r2SCAN run on Mn substituting for Al at the coincidence interface of Al-terminated θ-CuAl2(001) with Ta-terminated WC-type TaN(0001), one solute atom per 1.08 nm², matched at 3:15 surface cells, rotated by 15°, TaN strained by 0.1% and -3.7% (remark: not checked against measurements; an idealized interface, with no sites tried inside the TaN; the fracture surfaces are metastable; the host has moments that may be an artifact; the conductor would break within itself first) finished: E_seg,FS (substitutional site in bulk CuAl2, solute on the CuAl2 fracture surface, negative if favourable) = -1.01 eV